intermetallic KRb3Bi8 [P-4m2, #115] was studied in PET-MAD-S 1.6 (machine-learned potential) (remark: doubtful), where its E_mix (ref. KBi2 and RbBi2, both Fd-3m) equals -0.451 meV per atom.
Substitutional rhodium on the palladium site in Na2PdC2 (sodium palladium carbide) [P-3m1, #164] (1 out of 6) was studied in r2SCAN meta-GGA, where its total spin moment ms of the cell equals 0.999 μ_B and its highest spin magnetic moment among all atomic sites equals 0.679 μ_B.
Within DFT (PBEsol), a sheet of ZrSnSe3S is found to have a calculated band-gap energy of 0.00 eV.
Fe5PtNi4 [Pmmm] was studied in DFT (PBE), where its lattice constant a equals 2.581 Å, its cell parameter along the b axis equals 3.603 Å, its unit-cell edge length c equals 12.82 Å, its D_calc equals 9.878 g/cm3, its average nearest-neighbor distance equals 2.494 Å and its separation of the closest pair of atoms equals 2.472 Å.
Within revPBE+D3(BJ), RbCsB2C14 [Imm2, #44] is found to have a mean atomic volume of 14.4 Å³/atom.
ilmenite-type MgSnO3 [R-3] was studied in HSE06@PBE, where its calculated lowest direct bandgap equals 4.583 eV.
The (10-10) surface of TiCrP (titanium chromium phosphide) [P-62m, #189] (16.6 Å thin film) was studied in r2SCAN meta-GGA (remark: doubtful), where its work function Φ equals 3.97 eV.
the Hg5SeTe4(010) surface [Cm, #8] (6.8 Å thin film) was studied in PBE+D3(BJ), where its ionization potential (IP) equals 4.69 eV.
Within r2SCAN meta-GGA, the CdHgSTe(11-20) surface [R3m, #160] (6.7 Å thin film) is found to have an average nearest-neighbor distance of 2.590 Å, a slab thickness between the outermost nuclei of 5.125 Å and a separation of the closest pair of atoms of 2.482 Å.
the intermetallic IrRh(110) surface [Pmmm, #47] (8.9 Å thin film) was studied in DFT (PBE), where its calculated band-gap energy equals 0.00 eV.
Sb2AsPO10 [C2, #5] was studied in PBE0@PBE, where its calculated largest gap near EF equals 4.575 eV and its calculated HOMO-LUMO gap equals 4.575 eV.
Within r²SCAN+rVV10, the Ru(0001) surface (12.9 Å thin film) is found to have a density of electronic states g(E) within roughly 0.2 eV on either side of the Fermi level of 0.950 states/eV per atom.
A 2D form of SnHfS2Se2 [C2/m, #12] (1 ML) was studied in PBE+D3(BJ), where its density of electronic states g(E) within roughly 0.2 eV on either side of the Fermi level equals 0.156 states/eV per atom.
Al2GaInSe2S4 [Pm, #6] was studied in r²SCAN+D3(BJ) (remark: doubtful: it includes the strain energy of another functional's geometry), where its enthalpy of formation equals -0.93 eV atom⁻¹.
Within DFT (PBE), the WNb2CN2(010) surface [Amm2, #38] (4.4 Å thin film) is found to have a work function Φ of 3.70 eV.
Within r2SCAN meta-GGA, FeCo3 [P-6m2] is found to have a density of electronic states g(E) within roughly 0.2 eV on either side of the Fermi level of 0.890 states/eV per atom, a Fermi velocity averaged over the Fermi surface of 2.893 10⁵ m/s, a spin polarization P close to the Fermi level of -71.37 % and a highest spin magnetic moment among all atomic sites of 2.740 μ_B.
Within DFT-LDA, TaSiC2 [P3m1, #156] (remark: doubtful) is found to have a density of electronic states g(E) within roughly 0.4 eV on either side of the Fermi level of 0.412 states/eV per atom.
A neutral nitrogen vacancy in NbMoN2 (niobium molybdenum nitride) [P-6m2, #187] (48-atom cell, chemical potentials of the pure elements) was studied in r2SCAN meta-GGA, where its energy of formation equals 0.41 eV.
Within DFT (PBEsol), substitutional nitrogen on the carbon site (site 2 of 2) in 4H-SiC [P63mc, #186] (1 out of 16) is found to have a lattice constant a of 3.080 Å, a unit-cell edge length c of 10.07 Å, a doped-site bond distance d_avg, averaged over the 4 nearest neighbours of 1.922 Å and an atomic volume change ΔΩ/Ω0 of -0.525 %.
Within r2SCAN meta-GGA, LaRu2P2 (lanthanum ruthenium phosphide) [I4/mmm, #139] is found to have a density of electronic states g(E) within roughly 0.2 eV on either side of the Fermi level of 0.497 states/eV per atom.
Within DFT (PBEsol), a neutral nitrogen-on-carbon antisite defect (next to 2 Nb and 4 Ti) in NbTi2CN2 [Amm2, #38] (24-atom cell, chemical potentials of the pure elements) (remark: doubtful: it relaxed to a cell whose proportions differ from the given one's by over 8%) is found to have an energy of formation of -1.60 eV.
Within PET-MAD-S 1.6+D3(BJ) (machine-learned potential), Ga2In2PSbAs2 [C2, #5] is found to have an enthalpy of formation of -0.34 eV atom⁻¹.
Within DFT (PBE), the (010) surface of CaV2O6 [C2/m] (5.5 Å film) is found to have a specific surface energy of 0.30 J m-2.
Within DFT (PBE), tetragonal WCaO4 is found to have a lattice constant a of 5.304 Å and a unit-cell edge length c of 11.52 Å. When it is measured, a = 5.243, c = 11.376 Å (scheelite, single crystal, single-crystal X-ray diffraction).